Computed values

Crystal & Method & Remark & Adsorption energy, with more negative values meaning stronger binding [eV] & Formation energy relative to Mo(s), HCl(g) and H$_2$(g) [eV] \\
\hline
MoCl5 adsorbed on Si-terminated tetragonal MoSi2(112) & rev-vdW-DF2 & this method missed its lab check; some starts fell apart, so it may be short-lived & -3.49 & -4.16 \\